{"compound": "(11-20) Al2InNAs2 surface", "space_group": "P3m1", "system": "9.6 Å slab", "method": "DFT (LDA)", "electron affinity [eV]": 4.89}
{"compound": "(001) NiBaGe surface", "space_group": "Cmce", "system": "3.9 Å slab", "method": "r2SCAN+rVV10", "electron affinity [eV]": 3.82}
{"compound": "(010) MnBa2B2O6 surface", "space_group": "C2/m", "system": "8.0 Å slab", "method": "DFT-PBEsol", "remark": "not the ground state", "electron affinity [eV]": 2.30}
{"compound": "(110) IrRb2O2F4 surface", "space_group": "C2/m", "system": "10.3 Å slab", "method": "hybrid DFT (HSE06)", "electron affinity [eV]": 3.56}
{"compound": "(010) Al2CaO4 surface", "space_group": "P2_1/m", "system": "5.7 Å slab", "method": "DFT (LDA)", "electron affinity [eV]": 1.69}
{"compound": "RbBS2", "system": "(11-20) thin film, ca. 8 Å thick", "method": "DFT-PBEsol", "electron affinity [eV]": 1.39}
{"compound": "(110) Ag3RbTe2 surface", "space_group": "C2/m", "system": "4.3 Å slab", "method": "DFT-PBEsol", "electron affinity [eV]": 2.51}
{"compound": "Cu2SiSSe2", "space_group": "Cmc21", "system": "(100) surface, 11.4 Å film", "method": "DFT (r2SCAN)", "electron affinity [eV]": 3.57}